When Mn on Si's site at the perfect 60° dislocation in Si in Fd-3m (Burgers vector 1/2⟨110⟩, line along ⟨110⟩, glide plane (111), core structure: glide set, with a 5/7 ring and its core atoms paired along the line, one defect per 15.4 Å of line) is calculated with r2SCAN (remark: this method missed its lab check), the binding energy to the dislocation (positive if they attract, Fermi level 0.21 eV above the valence band) is 1.38 eV and the binding energy to the dislocation (positive if they attract, Fermi level 0.34 eV above the valence band) is 1.38 eV.
We ran r2SCAN on PBEsol geometries on Ni_Mo at a ⟨100⟩-type edge dislocation in molybdenum in Im-3m (slip vector ⟨100⟩ on (011), line sense along ⟨011⟩, one defect per 8.9 Å of dislocation length) (remark: this method missed its lab check in other metals) and found that its binding energy to the dislocation (positive if they attract) is 2.11 eV.
We ran dielectric-dependent r2SCAN hybrid on r2SCAN geometries on N on Ge's site at the 90° Shockley partial in Ge in Fd-3m (Burgers vector 1/6⟨112⟩, line along ⟨110⟩, glide plane (111), core structure: glide set, with the double-period reconstruction, one defect per 16.1 Å of line) (remark: the same calculation in r2SCAN missed its lab check in Si; an electronic state is unsure) and found that its binding energy to the dislocation (positive if they attract, charge -1) is 1.32 eV.
We ran HSE06 on r2SCAN geometries on Cu substituting for Al at the Al core of a 30° Shockley partial in aluminum arsenide in F-43m (Burgers vector 1/6⟨112⟩, line along ⟨110⟩, glide plane (111), core structure: glide set, with its core atoms paired along the line, one defect per 16.1 Å of line) (remark: the same calculation in r2SCAN missed its lab check in Si) and found that its binding energy to the dislocation (positive if they attract, Fermi level 0.86 eV above the valence band) is 1.87 eV and its binding energy to the dislocation (positive if they attract, Fermi level 1.83 eV above the valence band) is 0.00 eV.
When lithium on the gallium sublattice at a threading mixed dislocation with b = 1/3⟨11-23⟩ in gallium nitride in P63mc (b = 1/3⟨11-23⟩, line direction [0001], slip plane (1-100), lowest-energy core found, one defect every 10.4 Å along the line) is calculated with dielectric-dependent r2SCAN hybrid on r2SCAN geometries (remark: the same calculation in r2SCAN missed its lab check in Si; may not be converged with the cell's size), the binding energy to the dislocation (positive if they attract, Fermi level at mid-gap, charge 0 at the core and -2 in the bulk) is 2.70 eV.
When O_C at the Si-core 90° Shockley partial in the basal plane of silicon carbide in P63mc (4H polytype, Burgers vector 1/3⟨1-100⟩, line along ⟨11-20⟩, glide plane (0001), core structure: glide set, with the single-period reconstruction, one defect per 12.3 Å of line) is calculated with HSE06 on r2SCAN geometries (remark: the same calculation in r2SCAN missed its lab check in Si; the clean core has a lower form, which was corrected for), the binding energy to the dislocation (positive if they attract, Fermi level 0.76 eV above the valence band) is 0.68 eV and the binding energy to the dislocation (positive if they attract, Fermi level 2.61 eV above the valence band) is 2.20 eV.
When Ge on Al's site at the Al core of the 30° Shockley partial in AlSb in F-43m (Burgers vector 1/6⟨112⟩, line along ⟨110⟩, glide plane (111), core structure: glide set, with its core atoms paired along the line, one defect per 17.5 Å of line) is calculated with HSE06 on r2SCAN geometries (remark: the same calculation in r2SCAN missed its lab check in Si; includes the potential of a charged line, which depends on the cell), the binding energy to the dislocation (positive if they attract, Fermi level 0.28 eV above the valence band) is 0.90 eV and the binding energy to the dislocation (positive if they attract, Fermi level 1.35 eV above the valence band) is 0.73 eV.
We ran HSE06 on r2SCAN geometries on Ga-site Cu at the 90° Sb-core Shockley partial in gallium antimonide in F-43m (Burgers vector 1/6⟨112⟩, line along ⟨110⟩, glide plane (111), core structure: glide set, with the double-period reconstruction, one defect per 17.3 Å of line) (remark: the same calculation in r2SCAN missed its lab check in Si; includes the potential of a charged line, which depends on the cell; an electronic state is unsure) and found that its binding energy to the dislocation (positive if they attract, charge -2) is 0.91 eV.
We ran r2SCAN on S substituting for As at the Ga-core vacancy-type Frank partial dislocation in gallium arsenide in F-43m (b = 1/3⟨111⟩, line direction ⟨110⟩, stacking fault on (111), lowest-energy core structure found, one defect per 16.0 Å of dislocation line) (remark: this method missed its lab check in Si; includes the potential of a charged line, which depends on the cell) and found that its binding energy to the dislocation (positive if they attract, Fermi level 0.09 eV above the valence band) is 0.45 eV and its binding energy to the dislocation (positive if they attract, Fermi level 0.85 eV above the valence band) is 0.45 eV.